DFT results

| compound | space group | case | theory | result |
|---|---|---|---|---|
| orthorhombic WAg | Cmme, No. 67 | - | LDA | density of states at the Fermi level 0.456 states/eV per atom; mean Fermi velocity 6.080 10⁵ m/s |
| cubic TaC | Fm-3m, No. 225 | on the lattice of ZrC | GGA-PBEsol | density of states at the Fermi level 0.371 states/eV per atom; mean Fermi velocity 8.701 10⁵ m/s |
| CuO | Fm-3m | at 4 GPa | WC | density of states at the Fermi level 0.696 states/eV per atom; mean Fermi velocity 4.826 10⁵ m/s |
| trigonal Si7C | P3m1, No. 156 | -1.6% uniaxial strain along [11-20] | rev-vdW-DF2 | density of states at the Fermi level 0.070 states/eV per atom |
| tetragonal RuCoNi | I4mm, No. 107 | on the lattice of FeCoNi | GGA-PBE | density of states at the Fermi level 1.231 states/eV per atom; mean Fermi velocity 3.461 10⁵ m/s; spin polarisation near the Fermi level -6.82 %; largest spin moment on one atom 1.114 μB |
| cubic FeCoZnSi | F-43m, No. 216 | at 6 GPa | GGA-PBE | density of states at the Fermi level 1.190 states/eV per atom; mean Fermi velocity 2.132 10⁵ m/s; spin polarisation near the Fermi level -70.72 %; largest spin moment on one atom 2.419 μB |
| orthorhombic TiNbS4 | Cmmm, No. 65 | - | rev-vdW-DF2 | density of states at the Fermi level 0.492 states/eV per atom |
| trigonal Ge2Ga2Te5 | P-3m1, No. 164 | on the lattice of Ge2Sb2Te5 | rVV10 | density of states at the Fermi level 0.441 states/eV per atom |